Simulation summary

Task: estimate the r2SCAN on r2SCAN+rVV10 geometries result for 2H-MoTe2 (P63/mmc) with 12.5% of the Mo atoms replaced by Ta (1.6×10²¹ cm⁻³) (layered crystal in bulk form, neutral dopant superlattice, r2SCAN+rVV10 cell parameters of the undoped host, SOC excluded) (remark: the same calculation in HSE06 missed its lab check).
Answer: calculated bandgap shift upon doping, measured between the host-like band edges -0.049 eV

Q: What does DFT-r2SCAN give for vacancy-trapped fluorine in Mo in No. 229 (equilibrated vacancies, P_F2 = 1 bar, provided no compound phase forms) (remark: not checked against measurements)?
A: The common logarithm of the equilibrium F-to-host atom ratio in solid solution at 100 °C is -17.5, the common logarithm of the equilibrium F-to-host atom ratio in solid solution at 400 °C is -11.1 and the common logarithm of the equilibrium F-to-host atom ratio in solid solution at 800 °C is -8.0.

Q: What does PBEsol ΔSCF on r2SCAN+rVV10 geometries give for a Hf atom (in Cl2Hf; bonded to 2 Cl, and to 2 O of the surface) of the adsorbed product of the step O-H* + O-HfCl3* → (O)2HfCl2* + HCl (earlier: HfCl4 binds at O-H and loses Cl as HCl) on amorphous SiO2 surface with OH at an areal density of 4.1 nm⁻² (surface coverage 0.69 nm⁻²) (remark: not checked against measurements; one small patch, and a learned potential made the glass; the surface is metastable, as it has a lower form; the product may have lower forms; less sure for a transition metal in a compound)?
A: The ΔBE(Hf 4f7/2) vs. gas-phase HfCl4 (reference Hf bonded to 4 Cl) is -0.96 eV.

Q: What does ωB97X-D3(BJ) give for gaseous WOCl (name: chlorooxotungsten)?
A: The Hirshfeld charge of the tungsten atom is 0.52 e, the Hirshfeld charge of the oxygen atom is -0.33 e, the Hirshfeld charge of the chlorine atom is -0.20 e, the Hirshfeld atomic spin population of tungsten is 2.94, the Hirshfeld atomic spin population of oxygen is -0.01 and the Hirshfeld atomic spin population of chlorine is 0.07.

Q: What does PBEsol + Boltzmann transport with a constant mean free path give for δ-Ni5Ga3 (r²SCAN geometry, c < a < b setting) (remark: the same calculation in r2SCAN missed its lab check)?
A: The single-band carrier concentration at 295 K from the absolute value of the mean RH is 3.11 ×10²² cm⁻³ and the Hall mobility at 295 K normalized to a 1 nm mean free path is 1.56 cm2/V·s.

Task: estimate the transition-state theory on r2SCAN+rVV10 result for the reaction NH2* + pyrrole → NC4H4* + NH3 on amorphous Si3N4 with 4.3 NH2 and 4.3 NH per nm² (1.16 nm² cell, gas at 10 Pa) (remark: this method missed its lab check on sticking probabilities; its edge-sharing tetrahedra may be unusually reactive; one patch of a glass that a learned potential made; the slab has a lower form; with estimated vibrations).
Answer: Arrhenius activation energy Ea with the adsorbed state as initial state, T = 250 °C 1.65 eV, log10 of the prefactor of the reaction from the adsorbed state in s⁻¹ at 250 °C 11.6, log10[k(250 °C)/s⁻¹] for the adsorbed precursor state reacting -4.3, log10 of the backward rate constant (s⁻¹) at 250 °C -0.6 and lg of the reactive collision probability at the surface at 250 °C -13.8

Q: What does ωB97M-V/SMD//B3LYP-D4 give for OH⁻-mediated Ti–O bond scission in the TiO2 model cluster TiF3-OTi(OH)3 in water (with 3 extra water molecules treated explicitly, 1 mol L⁻¹ etchant, via hydrolysis) (remark: this method missed its lab check; the metal has fewer neighbors than in many solids, so may react far more easily than its film; the metal may hold too few waters; ωB97M-V's barriers on metals are below measured ones; forms with a further bridge, which can be much lower, were left out)?
A: The Δ‡G at 25 °C (greatest increase from the reactants or any preceding local minimum) is 44.5 kJ/mol and the log10 of the reaction rate per bond in 1/s from the Eyring equation at 25 °C with 1 M etchant is 5.0.

Q: What does PBEsol ΔSCF on r2SCAN+rVV10 geometries give for an I atom (bonded to Hf, and to 2 Ir of the surface; one of 2 alike) of intact adsorbed HfI4 on Ir(111), with a quarter layer of O in fcc hollows (2×2) (coverage 0.98 per nm²) (remark: not checked against measurements; partly dissociated, with a bond stretched by over 18%; at best metastable, as a reacted form is lower; a bond of the surface opens)?
A: The I 3d5/2 BE shift (after adding the work function of the surface without adsorbates, reference: I attached to Hf in HfI4 vapor) is -1.07 eV.

Q: What does r2SCAN+rVV10 give for Ti-doped tetragonal HfO2 (P42/nmc) with 6.25% of the cation sites substituted (epitaxially strained to the (111) plane of the polar phase at -1% biaxial strain, in its own lowest-energy orientation, single Hf30Ti2O64 SQS) (remark: not checked against measurements; the tetragonal cell is distorted, and is tetragonal only on average)?
A: The tr(ε∞)/3 is 4.80.

Task: estimate the DFT-PBEsol result for Sb ad-cluster of 4 atoms on Cu(111) (most stable configuration found, no reaction with the surface) (remark: the same calculation in r2SCAN+rVV10 missed its lab check).
Answer: −E_form per atom of the adsorbed cluster, relative to isolated adatoms (positive = stable) 0.33 eV, adatom detachment energy (one atom, final state an isolated adatom) 0.41 eV, cluster binding energy per atom with respect to atoms in vacuum (> 0 if bound) 3.83 eV and fragmentation energy into adsorbed clusters of 2 and 2 atoms 0.60 eV

Task: estimate the ωB97M-V//ωB97X-D3(BJ) result for the reaction CI4⁺(g, rearranged) → CI3(g) + I⁺(g) (remark: not checked against measurements).
Answer: ΔE_diss(0 K) 2.88 eV

Task: estimate the ωB97M-V/C-PCM//B3LYP-D4 result for the wet-etch step in which aqueous H3O⁺ hydrolyzes the Si-C bond of a Si(CH2SiH3)2(OH)-CH2SiH3 cluster representing SiC or SiCO (explicit solvation by 3 extra waters, 1 molar etchant, dissociative channel) (remark: this method missed its lab check; the change with temperature is unreliable; probably too high, as the hydronium must stay beside the bond).
Answer: log10 of the reaction rate per bond in 1/s from the Eyring equation at 80 °C with 1 M etchant -11.5 and log10 of the reaction rate per bond in 1/s from the Eyring equation at 160 °C with 1 M etchant -8.9

Q: What does rev-vdW-DF2 give for CH3CH2CH2CH3 on Pt(111)?
A: The r(C–C) within the adsorbate is 1.52 Å.

Task: estimate the scalar-relativistic Hartree-Fock result for an isolated neutral Li–Nb atom pair (ΔE = E_pair − ΣE_atom, lowest electronic state identified) (remark: not checked against measurements).
Answer: interaction potential at an internuclear distance of 1.4 Å 7.169 eV, interaction potential at an internuclear distance of 1.5 Å 5.124 eV, interaction potential at an internuclear distance of 1.6 Å 3.668 eV, interaction potential at an internuclear distance of 1.8 Å 1.874 eV, interaction potential at an internuclear distance of 2 Å 0.942 eV and interaction potential at an internuclear distance of 2.2 Å 0.486 eV

Task: estimate the optB88-vdW//rev-vdW-DF2 result for the reaction Ti(N(CH3)2)2* + H* → Ti(N(CH3)2)* + HN(CH3)2* on Si-terminated C54-TiSi2(111) (remark: this method puts whole depositions too far uphill).
Answer: ΔE of reaction with adsorbates at infinite separation 0.21 eV

Q: What does DFT-HSE06 give for a vacancy–vacancy defect pair (v_O–v_Ga) in InGaZnO4 in No. 10 (cation-ordered structure, O site coordinated by 2 Ga + 2 Zn, average distance 1.99 Å, total magnetic moment 1 μB for q = +2 and 2 μB for q = +1, metastable configuration for q = +2) (remark: may be a broken-symmetry spin state; one charge is never the lowest (negative U))?
A: The ΔQ (+2/+1) is 2.98 amu^½ Å and the largest single-atom relaxation between charge states +2 and +1 is 0.15 Å.

Q: What does transition-state theory on r2SCAN+rVV10 give for the reaction Ru(EtCp)2 → C14H17Ru* + H* (by C-H scission; Ru(EtCp)2 = bis(ethylcyclopentadienyl)ruthenium) at a full inhibitor layer of butanal (bound by butanal → C4H7O* + ½ H2; 3.8 per nm²) on clean Ru(0001) surface (1.57 nm² periodic slab, gas held at 10 Pa) (remark: not checked against measurements; assumes that the H is carried off; the inhibitors move aside, over an unknown barrier; with estimated vibrations)?
A: The lg(r_net / s⁻¹) per site, competing pathways excluded, T = 150 °C is -8.2, the lg(r_net / s⁻¹) per site, competing pathways excluded, T = 250 °C is -7.0 and the lg(r_net / s⁻¹) per site, competing pathways excluded, T = 350 °C is -6.1.

Task: estimate the B2GP-PLYP-D3(BJ)//ωB97X-D3(BJ) result for the electron-induced ion-pair dissociation of gaseous Mo(CO)2(NH3) into NH3⁺ and Mo(CO)2⁻ (remark: not checked against measurements; a ground state's spin is unsure).
Answer: thermochemical threshold at 0 K 10.16 eV

Q: What does CCSD(T)//ωB97X-D3(BJ) give for electron-impact dissociative attachment of BiF4 gas forming BiF3 and F⁻ (remark: not checked against measurements)?
A: The thermochemical threshold at 0 K is -2.49 eV.

Q: What does LAK with a full core hole on r2SCAN geometries give for an O atom (neighbours Zn at 2.03 Å (which has 4 O), In at 2.09 Å (5 O), In at 2.12 Å (5 O), In at 2.34 Å (6 O); 2.43 Å from the defect) at an O vacancy (charge +2; the missing O was bonded to 2 In and 2 Zn; nearest metals In at 2.4 Å, Zn at 2.7 Å, In at 2.8 Å, Zn at 3.2 Å and In at 3.6 Å) in amorphous In-Ga-Zn-O (In:Ga:Zn = 2:1:2) (1 eV smearing, energy calibration from the experimental ZnO peak position) (remark: such values missed their lab check; a learned potential made the glass; includes a lasting rearrangement of the glass)?
A: The leading-edge position of the O K-edge XAS at σ_abs = 0.25 Mb is 531.58 eV, the centre of gravity of the oxygen K-edge X-ray absorption spectrum over 528–548 eV is 538.29 eV, the X-ray absorption peak energy Ep (O K edge, 1st of 2 peaks) is 534.7 eV and the O K-edge absorption peak energy (2nd of 2 peaks) is 537.2 eV.

Task: estimate the DFT-HSE06 result for a Cd substitutional (Cd_Si) in Si (ground-state structure at each charge state q) (remark: the spin is unsure).
Answer: ΔE_form at ε_vol = -1.5% (hydrostatic), q = +1, EF at VBM 106 meV, ΔE_form at ε_vol = +1.5% (hydrostatic), q = +1, EF at VBM -106 meV, E_form(ε = -1%) − E_form(ε = 0), uniaxial σ ∥ [110], q = +1, EF = EV, lowest-energy orientation 111 meV and E_form(ε = +1%) − E_form(ε = 0), uniaxial σ ∥ [110], q = +1, EF = EV, lowest-energy orientation -6 meV

Q: What does rev-vdW-DF2//r2SCAN+rVV10 give for the reaction MoCl5 → MoCl4* + Cl* at a full inhibitor layer of butanethiol (bound by BuSH + OH* → C4H9S* + H2O; 2.7 per nm²) on a-TiO2 slab with 4.1 surface OH per nm² (in-plane cell area 1.46 nm²) (remark: not checked against measurements; from a constrained structure, not a true saddle; one patch of a glass that a learned potential made)?
A: The ΔE‡ relative to the separated reactants is -0.42 eV, the transition-state energy relative to the adsorbed state is 1.04 eV and the inhibitor-induced shift in transition-state energy (inhibited minus uninhibited surface, each at its best site) is 0.69 eV.

Q: What does HSE06-D3(BJ)//r2SCAN+rVV10 give for the reaction Mg(CF3COO)* + Cl* → Mg vacancy + MgCl(CF3COO)(g) at a top Mg atom (originally bonded to 5 Cl) on MgCl2(10-14) surface (1.56 nm² slab cell) (remark: not checked against measurements)?
A: The energy change on desorption of the etch product is 3.31 eV.

Q: What does DFT-r2SCAN give for La2O3 in No. 164 (A-type structure, in tension along [10-10], other stresses relaxed) (remark: not checked against measurements)?
A: The engineering strain corresponding to the ideal tensile strength is 25 %.

Task: estimate the rev-vdW-DF2 result for the band of the bend of SiH bonded to three C (24 modes per cell) on 4H-SiC(0001), with one H on each top Si atom (1.0 nm² cell) (remark: not checked against measurements).
Answer: absolute IR intensity A per cell (E-field perpendicular to the surface) 0.0 km/mol

Task: estimate the ωB97X-D3(BJ) result for gaseous Hf(NMe2)(OEt) (name: (dimethylamido)(ethoxo)hafnium).
Answer: Hf-N internuclear distance 2.012 Å, Hf-O internuclear distance 1.899 Å and N-Hf-O bond angle 130 deg

Q: What does DD-RSH-CAM give for Be substituting for Si (Be_Si) in sinoite (Si2ON2) (remark: this charge state isn't settled)?
A: The nearest-neighbour Be–O distance, charge state +2 is 1.45 Å, the off-center distance of the Be dopant, charge state +2 is 0.62 Å, the nearest-neighbour Be–O distance, charge state +1 is 1.51 Å, the off-center distance of the Be dopant, charge state +1 is 0.07 Å, the nearest-neighbour Be–O distance, charge state 0 is 1.53 Å and the off-center distance of the Be dopant, charge state 0 is 0.11 Å.

Task: estimate the G0W0@r2SCAN + r2SCAN relaxation energies result for W substituting for Al (W_Al) in YAl3N4 in No. 8 (ordered alloy, Wyckoff position 2a, coordinated by 4 N at an average distance of 1.96 Å) (remark: spin-orbit coupling matters here, and is left out; less sure for a partly filled d or f shell; the host's gap may be too narrow; not converged with the cell's size; not checked against measurements).
Answer: (2+/1+) charge transition level above the VBM 2.66 eV

Q: What does rev-vdW-DF2//r2SCAN+rVV10 give for CoCp(CO)2 adsorbed on bare bixbyite Y2O3(111) (molecularly adsorbed at 0.52 per nm²) (remark: not checked against measurements)?
A: The adsorbate binding energy Eb (more negative = stronger binding) is -1.66 eV.

Q: What does optB88-vdW//rev-vdW-DF2 give for the SiH(ads) layer on TiSi(210) (Si-term., b < c < a) (slab cell with a surface area of 0.97 nm²) (remark: not checked against measurements)?
A: The mean formation energy per adsorbate at 14.4 per nm², against SiH4(g) and H2(g) is -0.08 eV and the mean formation energy per adsorbate at 15.4 per nm², against SiH4(g) and H2(g) is 0.03 eV.

Q: What does ωB97M(2)//PBE0-D3(BJ) give for the gas-phase reaction Zr(NiPr2)(OMe)3 → Zr(NHiPr)(OMe)3 + propene (remark: not checked against measurements)?
A: The reaction enthalpy ΔHr at T = 298 K is 73.0 kJ/mol.

Task: estimate the LDA on r2SCAN geometries result for the γ-line for a rigid shift of 1/3[-12-10] on the (10-10) plane of ZnS in No. 186 (cut through the narrow interlayer gap, 1.10 Å wide) (remark: not checked against measurements).
Answer: unstable stacking-fault energy, also relaxed sideways 1238 mJ/m²